* Cs2HfF6 (Fm-3m): mBEEF (remark: doubtful: it includes the strain energy of another functional's geometry) heat of formation -3.70 eV per atom
* ZrNb₂WC₄ (R3m, No. 160): OFR2 heat of formation -0.60 eV per atom